Task: estimate the MS2 result for Y3RhAl3Sn2 (space group P-62m).
Answer: electronic density of states near the Fermi level (within about 0.2 eV) 0.258 states/eV per atom

Q: What does LAK give for ordered Sr0.5Ca0.5Ru2P2 (space group Cmmm)?
A: The electronic density of states near the Fermi level (within about 0.4 eV) is 0.288 states/eV per atom.

Task: estimate the HSE06 result for CsScGeBr6 (space group P312) (applied [11-20]–[0001] shear of +1.5%).
Answer: calculated direct gap E_g,dir 3.920 eV

Q: What does DD-r2SCANH+SOC give for ordered LiTlS0.5Te1.5 (space group C2)?
A: The calculated energy band gap is 1.4 eV.